Simulation summary

Formula  Space group  Case  Theory  Mean density of states in a window of roughly ±0.2 eV centred on E_F [states/eV per atom]  Elastic strain energy [meV per atom]  Average of the two in-plane principal stresses (tension taken as positive) [GPa]
ScSnTe  P4/nmm  biaxially strained by +1% in the (001) plane, cell otherwise fixed  LDA  0.512  2.641  1.833